First-principles data

Crystal  Symmetry  Method  Remark  Result
cubic ytterbium pyrogermanate  -  r²SCAN  the magnetic order is undecided  maximum local magnetic moment 0.91 μ_B; volume magnetization μ0M 0.20 T; energy of the lowest non-ferromagnetic order relative to the ferromagnetic state 1 meV per magnetic atom
Cr4SeS3  I4/mmm  r2SCAN+rVV10  -  maximum local magnetic moment 3.48 μ_B; volume magnetization μ0M 0.00 T; magnitude of the spin polarisation of the Fermi-level density of states 2 %; energy of the lowest non-ferromagnetic order relative to the ferromagnetic state -64 meV per magnetic atom
monoclinic KGdCu8Mg2Si4Te4Se12  No. 6  r²SCAN  the magnetic order is undecided  maximum local magnetic moment 6.99 μ_B; volume magnetization μ0M 0.11 T; energy of the lowest non-ferromagnetic order relative to the ferromagnetic state -1 meV per magnetic atom
Sr3Cu3Mn2O4S3  P2  r2SCAN+U  -  maximum local magnetic moment 3.92 μ_B; volume magnetization μ0M 0.00 T; magnitude of the spin polarisation of the Fermi-level density of states 0.00 %; energy of the lowest non-ferromagnetic order relative to the ferromagnetic state -22 meV per magnetic atom